Computed values

gaseous PtOF, name: fluorooxoplatinum by B2GP-PLYP-D3(BJ)//ωB97X-D3(BJ) (remark: not checked against measurements) → vertical detachment energy (VDE) of the anion 3.83 eV
gaseous VF4, name: vanadium tetrafluoride by B2GP-PLYP-D3(BJ)//ωB97X-D3(BJ) (remark: not checked against measurements) → vertical detachment energy (VDE) of the anion 3.92 eV
gaseous AlH(NMe3), name: hydrido(trimethylamine)aluminium by ωB97M-V//ωB97X-D3(BJ) (remark: not checked against measurements; more diffuse functions might bind the anion more; the ion is at best metastable) → vertical detachment energy (VDE) of the anion as a loosely bound fragment complex 0.13 eV
gaseous Co(CO)(NO)(CNMe), name: carbonyl(methyl isocyanide)(nitrosyl)cobalt by r²SCAN-D4//ωB97X-D3(BJ) (remark: not checked against measurements; the double hybrid and the other functionals disagree; an electronic state is unsure) → vertical detachment energy (VDE) of the anion 2.05 eV
gaseous RuH2F, name: fluorodihydridoruthenium by PBE0-D3(BJ)//ωB97X-D3(BJ) (remark: not checked against measurements) → vertical detachment energy (VDE) of the anion 1.91 eV
gaseous WF3, name: tungsten trifluoride by PBE0-D3(BJ)//ωB97X-D3(BJ) (remark: not checked against measurements) → vertical detachment energy (VDE) of the anion 1.19 eV
gaseous AuMe3(PMe3), name: trimethyl(trimethylphosphine)gold by B2GP-PLYP-D3(BJ)//ωB97X-D3(BJ) (remark: not checked against measurements; the ion is at best metastable) → vertical detachment energy (VDE) of the anion as a loosely bound fragment complex 1.76 eV
gaseous MoO2Cl, name: chlorodioxomolybdenum by B2GP-PLYP-D3(BJ)//ωB97X-D3(BJ) (remark: not checked against measurements; a ground state's spin is unsure; spin-contaminated) → vertical detachment energy (VDE) of the anion 2.77 eV
gaseous Rh(Me-amd)(CO), name: carbonyl(N,N'-dimethylacetamidinato)rhodium by ωB97M-V//ωB97X-D3(BJ) (remark: not checked against measurements; spin-contaminated; lacks the spin-orbit correction) → vertical detachment energy (VDE) of the anion 1.66 eV
gaseous ReI5, name: rhenium pentaiodide by ωB97M-V//ωB97X-D3(BJ) (remark: not checked against measurements; far from the other functionals; includes a large, rough spin-orbit shift; probably a little low, as the bonds to iodine come out too short) → vertical detachment energy (VDE) of the anion 4.33 eV
gaseous TaOCl, name: chlorooxotantalum by PBE0-D3(BJ)//ωB97X-D3(BJ) (remark: not checked against measurements) → vertical detachment energy (VDE) of the anion 1.83 eV
gaseous HfF2(NMe2)2, name: bis(dimethylamido)difluorohafnium by ωB97M-V//ωB97X-D3(BJ) (remark: not checked against measurements; the ion is at best metastable) → vertical detachment energy (VDE) of the anion 1.20 eV
gaseous NbI, name: niobium monoiodide by CCSD(T)//ωB97X-D3(BJ) (remark: not checked against measurements; a ground state's spin is unsure; probably a little low, as the bonds to iodine come out too short) → vertical detachment energy (VDE) of the anion 1.36 eV
gaseous ZnEt2(NH3), name: amminediethylzinc by B2GP-PLYP-D3(BJ)//ωB97X-D3(BJ) (remark: not checked against measurements; more diffuse functions might bind the anion more; the ion is at best metastable) → vertical detachment energy (VDE) of the anion as a loosely bound fragment complex 0.21 eV
gaseous Hacac, name: acetylacetone (enol) by CCSD(T)//ωB97X-D3(BJ) (remark: not checked against measurements; more diffuse functions might bind the anion more; the ion is at best metastable) → vertical detachment energy (VDE) of the anion 0.00 eV
gaseous RuOI2, name: diiodooxoruthenium by B2GP-PLYP-D3(BJ)//ωB97X-D3(BJ) (remark: not checked against measurements; probably a little low, as the bonds to iodine come out too short) → vertical detachment energy (VDE) of the anion 3.02 eV